{"formula": "15R-carborundum", "sg": "R3m", "case": "(0001) plane strained biaxially by +0.5%", "xc": "hybrid DFT (HSE06)", "calculated lowest direct band-gap energy E_dir [eV]": 4.295, "experiment": "unstrained SiC (cubic, F-43m): smallest direct gap 6.0 eV (300 K)"}